[DFT (r2SCAN)] (101̄1)-oriented SrRu₂O₆ surface (P3̄1m), 6.8 Å thick film: ⟨dNN⟩ = 1.899 angstrom, geometric slab thickness excluding atomic radii = 5.700 angstrom, shortest interatomic contact = 1.740 angstrom